r²SCAN gives a Li(Zn) center in AlGaZnO4 in Imma (1/4 substitution) a net spin moment of the cell of 1 μB and a largest spin moment on one atom of 0.124 μB.

PBEsol gives a N(O) center (site 5 of 6) in MgZnO2 in P3m1 (1/18 substitution) a net spin moment of the cell of 0.963 μB and a largest spin moment on one atom of 0.496 μB.